Calculated properties

We ran GFN1-xTB (tight binding) on TaW6 (space group C2/m) (remark: without LO-TO splitting) and found that its highest Γ-point phonon frequency is 238 cm⁻¹.